DFT results

formula  symmetry  case  method  remark  result
(11$\bar{2}$0)-oriented MnFe surface  P$\bar{6}$m2  6.1 Å thick film  N12  doubtful  net magnetic moment μ 0.73 μ_B/atom
Ag$_{2}$ZnGeTe$_{4}$  I$\bar{4}$  -  B1WC  doubtful  calculated largest energy gap near the Fermi level 0.806 eV